Calculated properties

[r²SCAN] GeTe (R3m), polar rhombohedral structure, in tension along [0001], other stresses relaxed: separation of the germanium–tellurium neighbours most extended by the load at 0% applied tensile strain = 3.297 Å, separation of the germanium–tellurium neighbours most extended by the load at 1% applied tensile strain = 3.317 Å, separation of the germanium–tellurium neighbours most extended by the load at 2.5% applied tensile strain = 3.351 Å, separation of the germanium–tellurium neighbours most extended by the load at 5% applied tensile strain = 3.408 Å, separation of the germanium–tellurium neighbours most extended by the load at 6.2% applied tensile strain = 3.436 Å, separation of the germanium–tellurium neighbours most extended by the load at 6.9% applied tensile strain = 3.450 Å